C18H16N2O2 [P-1] | r²SCAN+rVV10 | formation enthalpy -0.10 eV atom⁻¹
K2Ti(BO3)2 [R-3m] | r2SCAN meta-GGA | ab-plane effective electron mass 1.4 mₑ | me*[001] 3.9 mₑ
hexagonal UHBr2 [P6_3/mmc, No. 194] | r²SCAN+rVV10 | n(U 6d) per atom summed over filled states 2.0 | n(U 5f) per atom summed over filled states 3.2 | mean energy of the filled uranium 5f states measured from the valence band edge -0.40 eV | n(H 1s) per atom summed over filled states 1.1 | mean energy of the filled hydrogen 1s states measured from the valence band edge -4.53 eV | n(Br 4p) per atom summed over filled states 5.2
hexagonal Ti6PtBi2 [P-62m, No. 189] | r2SCAN meta-GGA | ħω_p 1.67 eV | root-mean-square Fermi velocity 1.82 ×10⁵ m/s | ρ·λ 36.2 ×10⁻¹⁶ Ω m² | min. plasma freq. 1.21 eV | maximum Drude plasma frequency 2.33 eV | ρλ product along the best axis 18.6 ×10⁻¹⁶ Ω m²